DFT results

With HSE06, we obtain for the (1 1 0) surface plane of ZnIn$_{2}$SnSb$_{4}$ (space group I$\bar{4}$2m, No. 121) (terminated by ZnSnSb$_{2}$ over Sb, from the bulk band edges) an electron affinity of 4.4 eV.

Calculations on the point defect $\mathrm{V_{Hf}}^{0}$ in HfCuGe (space group I4/mmm, No. 139) (hafnium chemical potential at its upper limit) with r2SCAN yield a unrelaxed formation energy of 3.93 eV and a change of net moment of 0.0 μB.

Calculations on interstitial Sr ($\mathrm{Sr_{i}}$) diffusion in Sr$_{4}$Bi$_{2}$O (space group I4/mmm, No. 139) (ion charge: 2, path: the easiest) with HSE06 on a learned potential's paths yield a migration barrier of 0.64 eV.

Calculations on C on O's site next to interstitial H in alpha-quartz SiO2 (space group P3221) with PBE0 yield a transition level above valence band (+1/0) of 1.98 eV and a transition level above valence band (0/-1) of 5.55 eV.

Calculations on the (101) surface of Pd5AlSi (space group P4/mmm) (ending in half a plane of Pd over Pd and Pd) with r2SCAN yield a surface energy of 1.6 J/m2.

With r2SCAN, we obtain for the point defect $\mathrm{V_{Ta}}^{0}$ in Ba$_{2}$GaTaO$_{6}$ (space group Fm$\bar{3}$m, No. 225) (tantalum chemical potential at its upper limit) a formation energy of 15.8 eV.

With HSE06, we obtain for the $\mathrm{In_{Hf}}$–$\mathrm{Si_{Hf}}$ complex in m-HfO$_{2}$ (remark: some electrons of In_Hf–Si_Hf(-3) may be the host's own; some electrons of Si_Hf(-2) may be the host's own) a binding energy (positive if they attract) (Fermi level at the conduction band's bottom) of -0.15 eV.

With r²SCAN+rVV10 with HSE06 band edges, we obtain for the point defect $\mathrm{Sb_{Mo}}$ in MoO$_{3}$-II a unpaired electrons (charge +3) of 0.00, a unpaired electrons (charge +2) of 1, a unpaired electrons (charge +1) of 0.00, a unpaired electrons (charge 0) of 1 and a unpaired electrons (charge -1) of 0.00.